Relaxed structures from a DFT study of an adlayer of CH3C on Al-terminated NiAl(100)

They can include metastable forms and reference structures, such as a clean host or a free molecule. Learned potentials proposed many of the starting structures, and made any amorphous part.

A slab (Al48C8H12Ni36), relaxed in rev-vdW-DF2 with the first 48 atoms held:
104
Lattice="10.3862 0 0 -3.9947 9.5872 0 0 0 25" pbc="T T F"
Al 1.997 0.4 6
Al 5.992 1.198 6
Al -0.399 1.997 6
Al 3.595 2.796 6
Al 7.59 3.595 6
Al 1.198 4.394 6
Al 5.193 5.193 6
Al -1.198 5.992 6
Al 2.796 6.791 6
Al 6.791 7.59 6
Al 0.399 8.389 6
Al 4.394 9.188 6
Ni 0 0 7.44
Ni 3.995 0.799 7.44
Ni 7.989 1.598 7.44
Ni 1.598 2.397 7.44
Ni 5.593 3.196 7.44
Ni -0.799 3.995 7.44
Ni 3.196 4.794 7.44
Ni 7.19 5.593 7.44
Ni 0.799 6.392 7.44
Ni 4.794 7.19 7.44
Ni -1.598 7.989 7.44
Ni 2.397 8.788 7.44
Al 1.997 0.4 8.881
Al 5.992 1.198 8.881
Al -0.399 1.997 8.881
Al 3.595 2.796 8.881
Al 7.59 3.595 8.881
Al 1.198 4.394 8.881
Al 5.193 5.193 8.881
Al -1.198 5.992 8.881
Al 2.796 6.791 8.881
Al 6.791 7.59 8.881
Al 0.399 8.389 8.881
Al 4.394 9.188 8.881
Ni 0 0 10.321
Ni 3.995 0.799 10.321
Ni 7.989 1.598 10.321
Ni 1.598 2.397 10.321
Ni 5.593 3.196 10.321
Ni -0.799 3.995 10.321
Ni 3.196 4.794 10.321
Ni 7.19 5.593 10.321
Ni 0.799 6.392 10.321
Ni 4.794 7.19 10.321
Ni -1.598 7.989 10.321
Ni 2.397 8.788 10.321
Al -0.438 1.94 11.735
Al 1.237 4.452 11.735
Al 2.758 6.733 11.735
Al 4.433 9.245 11.734
Al 1.994 0.35 11.823
Al 5.995 1.247 11.823
Al 3.639 2.818 11.823
Al 7.546 3.573 11.823
Al 5.189 5.144 11.823
Al -1.195 6.041 11.823
Al 6.835 7.612 11.823
Al 0.356 8.367 11.823
Ni 1.529 2.443 12.948
Ni -0.729 3.949 12.948
Ni 4.725 7.237 12.948
Ni 2.466 8.742 12.948
Ni 3.994 0.799 13.268
Ni 7.19 5.593 13.268
Ni 10.316 0.047 13.379
Ni 8.059 1.551 13.379
Ni 3.126 4.84 13.38
Ni 0.868 6.344 13.38
Ni 5.592 3.196 13.651
Ni -1.598 7.989 13.65
Al 1.946 0.55 14.684
Al 6.044 1.047 14.684
Al 3.435 2.785 14.684
Al 7.749 3.605 14.683
Al 5.141 5.346 14.684
Al -1.147 5.84 14.685
Al 6.632 7.58 14.684
Al 0.559 8.399 14.684
Al -0.303 2.142 14.802
Al 1.101 4.248 14.803
Al 2.893 6.937 14.802
Al 4.297 9.042 14.803
C 1.725 2.311 15.761
C -0.928 4.079 15.76
C 4.922 7.106 15.761
C 2.268 8.873 15.76
C 1.788 2.268 17.309
C -0.993 4.12 17.308
C 4.986 7.064 17.309
C 2.205 8.917 17.308
H 2.664 1.693 17.659
H -1.869 4.695 17.658
H 5.849 6.47 17.659
H 1.342 9.512 17.658
H 0.899 1.793 17.756
H -1.078 3.115 17.755
H 1.871 3.273 17.757
H -0.104 4.594 17.758
H 4.086 6.609 17.758
H 2.099 7.914 17.756
H 5.092 8.067 17.756
H 3.104 9.373 17.756

A slab (Al48C8H12Ni36), relaxed in rev-vdW-DF2 with the first 48 atoms held:
104
Lattice="10.3862 0 0 -3.9947 9.5872 0 0 0 25" pbc="T T F"
Al 1.997 0.4 6
Al 5.992 1.198 6
Al -0.399 1.997 6
Al 3.595 2.796 6
Al 7.59 3.595 6
Al 1.198 4.394 6
Al 5.193 5.193 6
Al -1.198 5.992 6
Al 2.796 6.791 6
Al 6.791 7.59 6
Al 0.399 8.389 6
Al 4.394 9.188 6
Ni 0 0 7.44
Ni 3.995 0.799 7.44
Ni 7.989 1.598 7.44
Ni 1.598 2.397 7.44
Ni 5.593 3.196 7.44
Ni -0.799 3.995 7.44
Ni 3.196 4.794 7.44
Ni 7.19 5.593 7.44
Ni 0.799 6.392 7.44
Ni 4.794 7.19 7.44
Ni -1.598 7.989 7.44
Ni 2.397 8.788 7.44
Al 1.997 0.4 8.881
Al 5.992 1.198 8.881
Al -0.399 1.997 8.881
Al 3.595 2.796 8.881
Al 7.59 3.595 8.881
Al 1.198 4.394 8.881
Al 5.193 5.193 8.881
Al -1.198 5.992 8.881
Al 2.796 6.791 8.881
Al 6.791 7.59 8.881
Al 0.399 8.389 8.881
Al 4.394 9.188 8.881
Ni 0 0 10.321
Ni 3.995 0.799 10.321
Ni 7.989 1.598 10.321
Ni 1.598 2.397 10.321
Ni 5.593 3.196 10.321
Ni -0.799 3.995 10.321
Ni 3.196 4.794 10.321
Ni 7.19 5.593 10.321
Ni 0.799 6.392 10.321
Ni 4.794 7.19 10.321
Ni -1.598 7.989 10.321
Ni 2.397 8.788 10.321
Al 1.997 0.4 11.736
Al 3.595 2.796 11.736
Al 5.193 5.193 11.736
Al 6.791 7.59 11.735
Al 6.03 1.154 11.817
Al -0.455 2.015 11.818
Al 7.646 3.577 11.818
Al 1.16 4.439 11.817
Al -1.16 5.947 11.817
Al 2.74 6.809 11.818
Al 0.455 8.371 11.818
Al 4.356 9.232 11.817
Ni 1.601 2.396 12.944
Ni 5.59 3.196 12.944
Ni 4.796 7.189 12.944
Ni -1.6 7.99 12.944
Ni 3.97 0.817 13.272
Ni 3.221 4.776 13.272
Ni 7.165 5.611 13.272
Ni -3.969 9.569 13.272
Ni 8.035 1.566 13.539
Ni -0.845 4.027 13.539
Ni 0.845 6.36 13.54
Ni 2.35 8.821 13.54
Al 5.882 1.39 14.719
Al -0.185 1.97 14.717
Al 7.375 3.623 14.717
Al 1.308 4.204 14.718
Al -1.308 6.182 14.718
Al 3.011 6.764 14.717
Al 0.184 8.416 14.717
Al 4.504 8.998 14.718
Al 1.997 0.4 14.779
Al 3.595 2.797 14.782
Al 5.193 5.194 14.779
Al 6.791 7.59 14.781
C 1.69 2.327 15.78
C 5.5 3.267 15.781
C 4.887 7.123 15.78
C -1.692 8.058 15.78
C 1.692 2.309 17.334
C 5.499 3.285 17.334
C 4.891 7.11 17.334
C -1.698 8.073 17.334
H 0.845 1.734 17.745
H 2.611 1.85 17.739
H 4.58 3.745 17.739
H 6.346 3.861 17.744
H 4.028 6.561 17.748
H 5.796 6.625 17.739
H -2.603 8.559 17.738
H -0.834 8.621 17.748
H 5.565 2.273 17.767
H 1.627 3.323 17.766
H -1.664 7.057 17.764
H 4.857 8.126 17.763

A slab (Al48C8H12Ni36), relaxed in rev-vdW-DF2 with the first 48 atoms held:
104
Lattice="10.3862 0 0 -3.9947 9.5872 0 0 0 25" pbc="T T F"
Al 1.997 0.4 6
Al 5.992 1.198 6
Al -0.399 1.997 6
Al 3.595 2.796 6
Al 7.59 3.595 6
Al 1.198 4.394 6
Al 5.193 5.193 6
Al -1.198 5.992 6
Al 2.796 6.791 6
Al 6.791 7.59 6
Al 0.399 8.389 6
Al 4.394 9.188 6
Ni 0 0 7.44
Ni 3.995 0.799 7.44
Ni 7.989 1.598 7.44
Ni 1.598 2.397 7.44
Ni 5.593 3.196 7.44
Ni -0.799 3.995 7.44
Ni 3.196 4.794 7.44
Ni 7.19 5.593 7.44
Ni 0.799 6.392 7.44
Ni 4.794 7.19 7.44
Ni -1.598 7.989 7.44
Ni 2.397 8.788 7.44
Al 1.997 0.4 8.881
Al 5.992 1.198 8.881
Al -0.399 1.997 8.881
Al 3.595 2.796 8.881
Al 7.59 3.595 8.881
Al 1.198 4.394 8.881
Al 5.193 5.193 8.881
Al -1.198 5.992 8.881
Al 2.796 6.791 8.881
Al 6.791 7.59 8.881
Al 0.399 8.389 8.881
Al 4.394 9.188 8.881
Ni 0 0 10.321
Ni 3.995 0.799 10.321
Ni 7.989 1.598 10.321
Ni 1.598 2.397 10.321
Ni 5.593 3.196 10.321
Ni -0.799 3.995 10.321
Ni 3.196 4.794 10.321
Ni 7.19 5.593 10.321
Ni 0.799 6.392 10.321
Ni 4.794 7.19 10.321
Ni -1.598 7.989 10.321
Ni 2.397 8.788 10.321
Al 1.997 0.4 11.736
Al 3.595 2.796 11.736
Al 5.193 5.193 11.736
Al 6.791 7.59 11.736
Al 6.03 1.154 11.817
Al -0.455 2.015 11.817
Al 7.646 3.577 11.817
Al 1.16 4.439 11.817
Al -1.16 5.947 11.817
Al 2.74 6.809 11.817
Al 0.455 8.371 11.817
Al 4.356 9.232 11.817
Ni 1.6 2.395 12.944
Ni 5.591 3.197 12.944
Ni 4.795 7.189 12.944
Ni -1.6 7.991 12.944
Ni 3.969 0.816 13.272
Ni 3.222 4.776 13.272
Ni 7.165 5.61 13.272
Ni -3.969 9.57 13.272
Ni 8.036 1.567 13.539
Ni -0.846 4.026 13.54
Ni 0.846 6.36 13.539
Ni 2.351 8.819 13.539
Al 5.883 1.388 14.718
Al -0.183 1.97 14.718
Al 7.373 3.623 14.718
Al 1.307 4.205 14.718
Al -1.307 6.182 14.717
Al 3.013 6.763 14.718
Al 0.183 8.417 14.718
Al 4.503 8.998 14.718
Al 1.997 0.4 14.781
Al 3.595 2.796 14.781
Al 5.193 5.193 14.781
Al 6.791 7.59 14.781
C 1.694 2.332 15.781
C 5.495 3.259 15.781
C 4.891 7.127 15.781
C -1.693 8.055 15.781
C 1.704 2.325 17.334
C 5.485 3.265 17.334
C 4.901 7.121 17.334
C -1.702 8.062 17.334
H 2.563 1.762 17.738
H 4.639 3.849 17.738
H 5.75 6.542 17.738
H -2.569 8.613 17.738
H 0.796 1.861 17.756
H 5.397 2.249 17.756
H 1.765 3.342 17.757
H 6.404 3.705 17.758
H 3.985 6.675 17.758
H -1.749 7.044 17.758
H 4.983 8.137 17.756
H -0.801 8.539 17.755

A slab (Al48C8H12Ni36), relaxed in rev-vdW-DF2 with the first 48 atoms held:
104
Lattice="10.3862 0 0 -3.9947 9.5872 0 0 0 25" pbc="T T F"
Al 1.997 0.4 6
Al 5.992 1.198 6
Al -0.399 1.997 6
Al 3.595 2.796 6
Al 7.59 3.595 6
Al 1.198 4.394 6
Al 5.193 5.193 6
Al -1.198 5.992 6
Al 2.796 6.791 6
Al 6.791 7.59 6
Al 0.399 8.389 6
Al 4.394 9.188 6
Ni 0 0 7.44
Ni 3.995 0.799 7.44
Ni 7.989 1.598 7.44
Ni 1.598 2.397 7.44
Ni 5.593 3.196 7.44
Ni -0.799 3.995 7.44
Ni 3.196 4.794 7.44
Ni 7.19 5.593 7.44
Ni 0.799 6.392 7.44
Ni 4.794 7.19 7.44
Ni -1.598 7.989 7.44
Ni 2.397 8.788 7.44
Al 1.997 0.4 8.881
Al 5.992 1.198 8.881
Al -0.399 1.997 8.881
Al 3.595 2.796 8.881
Al 7.59 3.595 8.881
Al 1.198 4.394 8.881
Al 5.193 5.193 8.881
Al -1.198 5.992 8.881
Al 2.796 6.791 8.881
Al 6.791 7.59 8.881
Al 0.399 8.389 8.881
Al 4.394 9.188 8.881
Ni 0 0 10.321
Ni 3.995 0.799 10.321
Ni 7.989 1.598 10.321
Ni 1.598 2.397 10.321
Ni 5.593 3.196 10.321
Ni -0.799 3.995 10.321
Ni 3.196 4.794 10.321
Ni 7.19 5.593 10.321
Ni 0.799 6.392 10.321
Ni 4.794 7.19 10.321
Ni -1.598 7.989 10.321
Ni 2.397 8.788 10.321
Al 1.997 0.4 11.736
Al 3.595 2.796 11.736
Al 5.193 5.193 11.736
Al 6.791 7.59 11.736
Al 6.03 1.154 11.817
Al -0.455 2.015 11.818
Al 7.646 3.577 11.817
Al 1.16 4.439 11.817
Al -1.16 5.947 11.817
Al 2.74 6.809 11.817
Al 0.455 8.371 11.818
Al 4.356 9.232 11.817
Ni 1.601 2.396 12.944
Ni 5.59 3.197 12.944
Ni 4.796 7.189 12.944
Ni -1.601 7.99 12.944
Ni 3.969 0.817 13.272
Ni 3.221 4.775 13.272
Ni 7.165 5.611 13.272
Ni -3.969 9.569 13.272
Ni 8.035 1.566 13.539
Ni -0.845 4.027 13.539
Ni 0.845 6.36 13.539
Ni 2.351 8.82 13.539
Al 5.882 1.389 14.718
Al -0.185 1.97 14.717
Al 7.375 3.623 14.717
Al 1.308 4.204 14.718
Al -1.308 6.183 14.718
Al 3.011 6.763 14.717
Al 0.184 8.416 14.717
Al 4.504 8.997 14.718
Al 1.997 0.399 14.78
Al 3.595 2.796 14.782
Al 5.193 5.193 14.78
Al 6.791 7.59 14.781
C 1.69 2.328 15.781
C 5.5 3.265 15.781
C 4.886 7.122 15.781
C -1.69 8.059 15.781
C 1.691 2.312 17.334
C 5.498 3.28 17.334
C 4.888 7.107 17.334
C -1.692 8.074 17.334
H 0.844 1.737 17.745
H 2.61 1.854 17.741
H 4.585 3.749 17.741
H 6.352 3.844 17.746
H 4.035 6.542 17.746
H 5.802 6.639 17.741
H -2.611 8.53 17.741
H -0.845 8.65 17.746
H 5.551 2.265 17.765
H 1.625 3.326 17.765
H -1.624 7.06 17.765
H 4.834 8.121 17.764

A slab (Al48C10H15Ni36), relaxed in rev-vdW-DF2 with the first 48 atoms held:
109
Lattice="10.3862 0 0 -3.9947 9.5872 0 0 0 25" pbc="T T F"
Al 1.997 0.4 6
Al 5.992 1.198 6
Al -0.399 1.997 6
Al 3.595 2.796 6
Al 7.59 3.595 6
Al 1.198 4.394 6
Al 5.193 5.193 6
Al -1.198 5.992 6
Al 2.796 6.791 6
Al 6.791 7.59 6
Al 0.399 8.389 6
Al 4.394 9.188 6
Ni 0 0 7.44
Ni 3.995 0.799 7.44
Ni 7.989 1.598 7.44
Ni 1.598 2.397 7.44
Ni 5.593 3.196 7.44
Ni -0.799 3.995 7.44
Ni 3.196 4.794 7.44
Ni 7.19 5.593 7.44
Ni 0.799 6.392 7.44
Ni 4.794 7.19 7.44
Ni -1.598 7.989 7.44
Ni 2.397 8.788 7.44
Al 1.997 0.4 8.881
Al 5.992 1.198 8.881
Al -0.399 1.997 8.881
Al 3.595 2.796 8.881
Al 7.59 3.595 8.881
Al 1.198 4.394 8.881
Al 5.193 5.193 8.881
Al -1.198 5.992 8.881
Al 2.796 6.791 8.881
Al 6.791 7.59 8.881
Al 0.399 8.389 8.881
Al 4.394 9.188 8.881
Ni 0 0 10.321
Ni 3.995 0.799 10.321
Ni 7.989 1.598 10.321
Ni 1.598 2.397 10.321
Ni 5.593 3.196 10.321
Ni -0.799 3.995 10.321
Ni 3.196 4.794 10.321
Ni 7.19 5.593 10.321
Ni 0.799 6.392 10.321
Ni 4.794 7.19 10.321
Ni -1.598 7.989 10.321
Ni 2.397 8.788 10.321
Al 1.228 4.467 11.727
Al 2.741 6.736 11.727
Al 6.001 1.149 11.785
Al -0.436 1.939 11.776
Al 3.603 2.781 11.753
Al 7.639 3.606 11.785
Al 5.21 5.192 11.753
Al 4.434 9.244 11.776
Al 1.968 0.336 11.857
Al -1.204 6.064 11.858
Al 6.838 7.642 11.857
Al 0.331 8.366 11.858
Ni 1.545 2.451 12.947
Ni 4.724 7.219 12.948
Ni 5.653 3.156 12.964
Ni -0.666 3.989 12.998
Ni 2.453 8.668 12.998
Ni 3.24 4.764 13.198
Ni 3.975 0.846 13.268
Ni 7.96 1.617 13.32
Ni 7.139 5.592 13.268
Ni 0.813 6.382 13.497
Ni 10.214 0.115 13.586
Ni -1.611 7.998 13.794
Al 1.94 0.682 14.708
Al 1.306 4.288 14.693
Al -1.219 5.707 14.742
Al 2.935 6.733 14.693
Al 6.508 7.534 14.709
Al 0.654 8.517 14.741
Al 5.905 1.393 14.839
Al 3.631 2.856 14.774
Al 7.377 3.599 14.839
Al 5.15 5.137 14.773
Al -0.387 2.294 14.861
Al 4.125 9.063 14.862
C 1.782 2.518 15.743
C 4.752 6.974 15.744
C 5.451 3.29 15.785
C -1.29 3.935 15.836
C 2.262 9.264 15.836
C 1.81 2.437 17.293
C 5.42 3.313 17.338
C 4.836 6.976 17.293
C -1.218 4.061 17.369
C 2.173 9.149 17.369
H 2.595 1.748 17.652
H 0.858 2.074 17.715
H 4.551 3.872 17.724
H -0.215 4.351 17.724
H 5.775 6.519 17.652
H 4.801 7.994 17.717
H 2.29 8.111 17.724
H 5.362 2.301 17.769
H 2.011 3.417 17.76
H 6.316 3.79 17.767
H -1.915 4.83 17.751
H 4.01 6.411 17.758
H 1.196 9.498 17.751
H 6.943 0.16 17.883
H 8.911 3.115 17.881

A slab (Al48C10H15Ni36), relaxed in rev-vdW-DF2 with the first 48 atoms held:
109
Lattice="10.3862 0 0 -3.9947 9.5872 0 0 0 25" pbc="T T F"
Al 1.997 0.4 6
Al 5.992 1.198 6
Al -0.399 1.997 6
Al 3.595 2.796 6
Al 7.59 3.595 6
Al 1.198 4.394 6
Al 5.193 5.193 6
Al -1.198 5.992 6
Al 2.796 6.791 6
Al 6.791 7.59 6
Al 0.399 8.389 6
Al 4.394 9.188 6
Ni 0 0 7.44
Ni 3.995 0.799 7.44
Ni 7.989 1.598 7.44
Ni 1.598 2.397 7.44
Ni 5.593 3.196 7.44
Ni -0.799 3.995 7.44
Ni 3.196 4.794 7.44
Ni 7.19 5.593 7.44
Ni 0.799 6.392 7.44
Ni 4.794 7.19 7.44
Ni -1.598 7.989 7.44
Ni 2.397 8.788 7.44
Al 1.997 0.4 8.881
Al 5.992 1.198 8.881
Al -0.399 1.997 8.881
Al 3.595 2.796 8.881
Al 7.59 3.595 8.881
Al 1.198 4.394 8.881
Al 5.193 5.193 8.881
Al -1.198 5.992 8.881
Al 2.796 6.791 8.881
Al 6.791 7.59 8.881
Al 0.399 8.389 8.881
Al 4.394 9.188 8.881
Ni 0 0 10.321
Ni 3.995 0.799 10.321
Ni 7.989 1.598 10.321
Ni 1.598 2.397 10.321
Ni 5.593 3.196 10.321
Ni -0.799 3.995 10.321
Ni 3.196 4.794 10.321
Ni 7.19 5.593 10.321
Ni 0.799 6.392 10.321
Ni 4.794 7.19 10.321
Ni -1.598 7.989 10.321
Ni 2.397 8.788 10.321
Al 1.228 4.466 11.727
Al 2.741 6.736 11.727
Al 6.002 1.149 11.786
Al -0.436 1.938 11.776
Al 3.602 2.782 11.753
Al 7.64 3.606 11.786
Al 5.209 5.192 11.753
Al 4.434 9.245 11.776
Al 1.967 0.336 11.857
Al -1.204 6.064 11.859
Al 6.837 7.642 11.857
Al 0.33 8.366 11.858
Ni 1.545 2.451 12.948
Ni 4.723 7.219 12.948
Ni 5.653 3.156 12.964
Ni -0.664 3.989 12.998
Ni 2.453 8.666 12.998
Ni 3.239 4.764 13.198
Ni 3.975 0.848 13.267
Ni 7.96 1.618 13.322
Ni 7.137 5.592 13.268
Ni 0.811 6.383 13.495
Ni 10.213 0.115 13.589
Ni -1.612 7.998 13.794
Al 1.94 0.682 14.709
Al 1.306 4.289 14.694
Al -1.22 5.708 14.742
Al 2.934 6.732 14.694
Al 6.507 7.533 14.71
Al 0.652 8.518 14.741
Al 5.905 1.394 14.838
Al 3.631 2.856 14.774
Al 7.375 3.6 14.84
Al 5.15 5.137 14.775
Al -0.387 2.296 14.862
Al 4.124 9.061 14.862
C 1.781 2.519 15.744
C 4.751 6.975 15.744
C 5.45 3.29 15.787
C -1.292 3.937 15.835
C 2.261 9.265 15.835
C 1.81 2.44 17.294
C 5.416 3.314 17.34
C 4.833 6.98 17.294
C -1.221 4.061 17.369
C 2.172 9.155 17.369
H 2.596 1.752 17.654
H 0.858 2.077 17.717
H 4.556 3.887 17.726
H -0.22 4.354 17.724
H 5.77 6.52 17.656
H 4.8 7.998 17.716
H 2.289 8.119 17.727
H 1.195 9.507 17.749
H 5.34 2.302 17.772
H 2.01 3.421 17.76
H 6.32 3.774 17.771
H -1.922 4.825 17.752
H 4.004 6.417 17.759
H 6.942 0.169 17.879
H 8.913 3.112 17.879

A slab (Al48C10H15Ni36), relaxed in rev-vdW-DF2 with the first 48 atoms held:
109
Lattice="10.3862 0 0 -3.9947 9.5872 0 0 0 25" pbc="T T F"
Al 1.997 0.4 6
Al 5.992 1.198 6
Al -0.399 1.997 6
Al 3.595 2.796 6
Al 7.59 3.595 6
Al 1.198 4.394 6
Al 5.193 5.193 6
Al -1.198 5.992 6
Al 2.796 6.791 6
Al 6.791 7.59 6
Al 0.399 8.389 6
Al 4.394 9.188 6
Ni 0 0 7.44
Ni 3.995 0.799 7.44
Ni 7.989 1.598 7.44
Ni 1.598 2.397 7.44
Ni 5.593 3.196 7.44
Ni -0.799 3.995 7.44
Ni 3.196 4.794 7.44
Ni 7.19 5.593 7.44
Ni 0.799 6.392 7.44
Ni 4.794 7.19 7.44
Ni -1.598 7.989 7.44
Ni 2.397 8.788 7.44
Al 1.997 0.4 8.881
Al 5.992 1.198 8.881
Al -0.399 1.997 8.881
Al 3.595 2.796 8.881
Al 7.59 3.595 8.881
Al 1.198 4.394 8.881
Al 5.193 5.193 8.881
Al -1.198 5.992 8.881
Al 2.796 6.791 8.881
Al 6.791 7.59 8.881
Al 0.399 8.389 8.881
Al 4.394 9.188 8.881
Ni 0 0 10.321
Ni 3.995 0.799 10.321
Ni 7.989 1.598 10.321
Ni 1.598 2.397 10.321
Ni 5.593 3.196 10.321
Ni -0.799 3.995 10.321
Ni 3.196 4.794 10.321
Ni 7.19 5.593 10.321
Ni 0.799 6.392 10.321
Ni 4.794 7.19 10.321
Ni -1.598 7.989 10.321
Ni 2.397 8.788 10.321
Al 3.624 2.869 11.728
Al 5.138 5.139 11.728
Al 1.96 0.341 11.775
Al 5.999 1.183 11.753
Al -0.351 2.007 11.785
Al 7.606 3.595 11.753
Al 6.831 7.647 11.775
Al 4.404 9.139 11.785
Al 1.193 4.466 11.858
Al -1.151 6.044 11.857
Al 2.728 6.768 11.858
Al 0.37 8.326 11.857
Ni 3.941 0.852 12.948
Ni 7.12 5.622 12.948
Ni 8.048 1.558 12.964
Ni 1.73 2.391 12.998
Ni 4.85 7.071 12.998
Ni 5.637 3.166 13.198
Ni 10.357 0.019 13.32
Ni -0.85 3.994 13.268
Ni 2.378 8.836 13.268
Ni 3.21 4.784 13.497
Ni -1.768 8.104 13.585
Ni 0.786 6.4 13.794
Al 3.702 2.689 14.693
Al 1.178 4.11 14.741
Al 5.333 5.135 14.693
Al -1.481 5.936 14.709
Al 3.051 6.92 14.741
Al 0.343 8.671 14.709
Al 6.029 1.259 14.774
Al -0.611 2.001 14.838
Al 7.549 3.539 14.773
Al 4.309 9.382 14.839
Al 2.009 0.695 14.861
Al 6.523 7.465 14.861
C 4.181 0.92 15.743
C 7.15 5.375 15.743
C 7.85 1.691 15.785
C 1.109 2.338 15.835
C 4.66 7.665 15.835
C 4.209 0.841 17.293
C 7.818 1.714 17.338
C 7.234 5.378 17.293
C 1.179 2.464 17.369
C 4.573 7.549 17.369
H 4.995 0.154 17.653
H 3.258 0.476 17.716
H 6.959 2.29 17.724
H 2.181 2.756 17.724
H 8.171 4.915 17.652
H 7.205 6.395 17.717
H 4.691 6.511 17.723
H 7.74 0.703 17.769
H 4.408 1.822 17.759
H 8.723 2.173 17.767
H 0.48 3.231 17.75
H 6.405 4.816 17.759
H 3.596 7.897 17.752
H 0.925 1.518 17.881
H 5.348 8.148 17.881

A slab (Al48C10H15Ni36), relaxed in rev-vdW-DF2 with the first 48 atoms held:
109
Lattice="10.3862 0 0 -3.9947 9.5872 0 0 0 25" pbc="T T F"
Al 1.997 0.4 6
Al 5.992 1.198 6
Al -0.399 1.997 6
Al 3.595 2.796 6
Al 7.59 3.595 6
Al 1.198 4.394 6
Al 5.193 5.193 6
Al -1.198 5.992 6
Al 2.796 6.791 6
Al 6.791 7.59 6
Al 0.399 8.389 6
Al 4.394 9.188 6
Ni 0 0 7.44
Ni 3.995 0.799 7.44
Ni 7.989 1.598 7.44
Ni 1.598 2.397 7.44
Ni 5.593 3.196 7.44
Ni -0.799 3.995 7.44
Ni 3.196 4.794 7.44
Ni 7.19 5.593 7.44
Ni 0.799 6.392 7.44
Ni 4.794 7.19 7.44
Ni -1.598 7.989 7.44
Ni 2.397 8.788 7.44
Al 1.997 0.4 8.881
Al 5.992 1.198 8.881
Al -0.399 1.997 8.881
Al 3.595 2.796 8.881
Al 7.59 3.595 8.881
Al 1.198 4.394 8.881
Al 5.193 5.193 8.881
Al -1.198 5.992 8.881
Al 2.796 6.791 8.881
Al 6.791 7.59 8.881
Al 0.399 8.389 8.881
Al 4.394 9.188 8.881
Ni 0 0 10.321
Ni 3.995 0.799 10.321
Ni 7.989 1.598 10.321
Ni 1.598 2.397 10.321
Ni 5.593 3.196 10.321
Ni -0.799 3.995 10.321
Ni 3.196 4.794 10.321
Ni 7.19 5.593 10.321
Ni 0.799 6.392 10.321
Ni 4.794 7.19 10.321
Ni -1.598 7.989 10.321
Ni 2.397 8.788 10.321
Al 3.608 2.775 11.721
Al 1.166 4.435 11.739
Al 5.224 5.191 11.745
Al 2.76 6.725 11.691
Al 1.979 0.349 11.819
Al 6.033 1.138 11.806
Al -0.449 2.002 11.784
Al 7.642 3.607 11.787
Al 6.835 7.643 11.822
Al 4.4 9.265 11.794
Al -1.198 6.05 11.858
Al 0.312 8.366 11.886
Ni 1.57 2.442 12.899
Ni 4.718 7.222 12.907
Ni 5.621 3.151 12.958
Ni 2.402 8.6 13.039
Ni 3.266 4.725 13.192
Ni 4.019 0.873 13.272
Ni 7.153 5.617 13.269
Ni 0.927 6.309 13.316
Ni 8.022 1.659 13.389
Ni -0.764 4.067 13.365
Ni 10.255 0.068 13.466
Ni -1.826 8.211 13.691
Al 6.433 7.539 14.65
Al 1.999 0.75 14.679
Al -0.265 2.119 14.735
Al 7.442 3.664 14.706
Al 1.352 4.256 14.658
Al -1.186 6.027 14.712
Al 2.982 6.69 14.651
Al 3.659 2.863 14.781
Al 5.189 5.136 14.782
Al 0.683 8.5 14.837
Al 4.141 9.062 14.847
Al 5.938 1.454 14.873
C -0.982 7.758 15.618
C 1.701 2.503 15.802
C 5.558 3.339 15.809
C 4.761 6.98 15.76
C 2.349 9.347 15.834
C -1.531 8.114 16.998
H -2.564 7.756 17.181
H -1.54 9.202 17.213
C 1.709 2.521 17.348
C 4.815 6.958 17.306
C 5.572 3.376 17.36
C 2.214 9.169 17.357
H 6.332 4.075 17.747
H 3.988 6.372 17.745
H 5.752 6.509 17.678
H 4.756 7.968 17.744
H 2.278 8.114 17.673
H 1.247 9.549 17.734
H 0.812 2.038 17.774
H 2.582 1.99 17.768
H 5.793 2.39 17.801
H 1.738 3.548 17.751
H 4.604 3.704 17.776
H -0.903 7.659 17.787
H 7 0.122 17.91
